When one impact of a neutral 5 eV H atom on NH₂- and NH-terminated a-Si₃N₄ (rearranged structure) (incident along the normal, aimed at a point 0.1 Å from the highest Si atom, on a line that passes 0.60 Å from H 0.7 Å above the top and 0.66 Å from N at the top, slab at 0 K) is calculated with DFT (r2SCAN) (remark: not checked against measurements; a longer run might end differently; one trajectory, not a mean; a learned potential made the glass; too near zero to tell its sign), the energy of the relaxed slab containing the H, plus the ejecta at rest, minus that of the untouched slab and the free projectile is 0.03 eV.